| compound | space group | theory | E_form [eV atom⁻¹] |
|---|---|---|---|
| Hf7Ta(P2O7)8 | P1 | r²SCAN | -2.84 |